Simulation summary

We ran r2SCAN on AuMgGd (P-62m) (remark: metallic, and in good metals electrons carry most of the heat) and found that its bulk-to-shear modulus ratio is 3.26, its v_l is 3.38 km s⁻¹, its transverse wave speed c_T is 1.58 km s⁻¹, its average sound velocity is 1.77 km s⁻¹, its θ_D is 186 K and its κ_ph,min is 0.45 W/mK.